formula  case  theory  remark  result
amorphous Si3N4 film surface with NH2 and NH site densities of 4.3 and 4.3 nm⁻², respectively  tricarbonyl(trimethylenemethane)ruthenium adsorbed on a full inhibitor layer of benzotriazole (bound by benzotriazole + NH2* → C6H4N3* + NH3; 3.4 per nm²), 1.16 nm² of surface per supercell  transition-state theory on ωB97M-V//r2SCAN+rVV10  not checked against measurements; one patch of a glass that a learned potential made; the slab has a lower form; with estimated vibrations  Arrhenius desorption activation energy of the intact molecule at 250 °C 0.57 eV; base-10 logarithm of the rate constant for desorption of the intact molecule in s⁻¹ at 150 °C 10.7; base-10 logarithm of the rate constant for desorption of the intact molecule in s⁻¹ at 250 °C 12.1; base-10 logarithm of the rate constant for desorption of the intact molecule in s⁻¹ at 350 °C 12.9
amorphous HfO2 with 6.7 OH per nm²  (cyclopentadienyl)tris(dimethylamido)hafnium adsorbed on a full inhibitor layer of benzenethiol (bound by PhSH + OH* → C6H5S* + H2O; 4.2 per nm²), 1.19 nm² cell  transition-state theory on HSE06-D3(BJ)//r2SCAN+rVV10  not checked against measurements; one patch of a glass that a learned potential made; with estimated vibrations  Arrhenius desorption activation energy of the intact molecule at 250 °C 0.77 eV; base-10 logarithm of the rate constant for desorption of the intact molecule in s⁻¹ at 150 °C 9.9; base-10 logarithm of the rate constant for desorption of the intact molecule in s⁻¹ at 250 °C 11.7; base-10 logarithm of the rate constant for desorption of the intact molecule in s⁻¹ at 350 °C 12.8
amorphous SiO2 with 4.1 Si-CH3 per nm²  MoOCl4 adsorbed, 1.45 nm² cell  transition-state theory on optB88-vdW//r2SCAN+rVV10  not checked against measurements; one patch of a glass that a learned potential made; the slab may have a lower form  Arrhenius desorption activation energy of the intact molecule at 250 °C 0.71 eV; base-10 logarithm of the rate constant for desorption of the intact molecule in s⁻¹ at 150 °C 8.4; base-10 logarithm of the rate constant for desorption of the intact molecule in s⁻¹ at 250 °C 10.0; base-10 logarithm of the rate constant for desorption of the intact molecule in s⁻¹ at 350 °C 11.1; base-10 logarithm of the rate constant for desorption of the intact molecule in s⁻¹ at 450 °C 11.8
bare Cu(111)  tetrakis(dimethylamido)hafnium adsorbed on a full inhibitor layer of 1,3-dimethylimidazol-2-ylidene (bound by IMe → C5H7N2* + ½ H2; 3.4 per nm²), less one molecule per cell,, 1.48 nm² cell  transition-state theory on r2SCAN+rVV10  not checked against measurements; with estimated vibrations  Arrhenius desorption activation energy of the intact molecule at 250 °C 0.97 eV; log10 of the pre-exponential factor for molecular desorption in s⁻¹ at 250 °C 19.1; base-10 logarithm of the rate constant for desorption of the intact molecule in s⁻¹ at 150 °C 7.5; base-10 logarithm of the rate constant for desorption of the intact molecule in s⁻¹ at 250 °C 9.8; base-10 logarithm of the rate constant for desorption of the intact molecule in s⁻¹ at 350 °C 11.2